Formula  Symmetry  System  Theory  Remark  Core-level Ta 4f binding-energy shift (relative to Ta on Sn's site at charge +1) [eV]  Initial-state part of the Ta 4f shift (relative to Ta on Sn's site at charge +1) [eV]  Final-state (screening) part of the Ta 4f shift (relative to Ta on Sn's site at charge +1) [eV]
rutile SnO2  P42/mnm  Ga on Sn's site next to Ta on Sn's site, charge 0, atom: Ta with 6 O at 1.93 to 2.06 Å, part of the defect  r²SCAN ΔSCF  such values missed their lab check, which had only other elements; the frozen core may make Ta's shifts 10 to 20% too large  -0.55  -0.58  0.03